{"formula": "a-InGaZnO₄ (low density, 5.53 g/cc)", "case": "O atom (bonded to 1 In, 1 Ga and 2 Zn; to 1 In, 1 Ga and 1 Zn without the defect; 2.87 Å from the defect) at an O vacancy holding one H (charge -1; as H on metal; the missing O was bonded to 2 In, 1 Ga and 1 Zn; nearest metals Zn at 1.6 Å, In at 2.0 Å, In at 2.7 Å, Ga at 3.3 Å and Zn at 3.4 Å)", "xc": "HSE06 on r2SCAN geometries", "remark": "such values missed their lab check; a learned potential made the glass; metals trap two of the electrons, and in HSE06 such forms are almost never as stable as charge +1; includes a lasting rearrangement of the glass", "¹⁷O quadrupole coupling constant (C_Q) [MHz]": -3.47}